First-principles data

## Hf9Ge2C8 (R-3m)
a learned potential, on a structure that the potential relaxed and DFT didn't results
mean atomic volume of the structure optimised with a machine-learned potential and not with DFT: 13.55 Å³ per atom
energy of formation ΔEf from a machine-learned interatomic potential at the geometry optimized with that potential rather than DFT: -0.970 eV per atom
ΔE_MLIP vs. competing phases (MLIP-relaxed, not DFT-relaxed): 55 meV per atom